DFT results

Sr₂TiGeO₆ in I4/m, tetragonal, lattice parameters set to Sr₂TiPbO₆ values
functional: vdW-DF2
computed band gap: 1.71 eV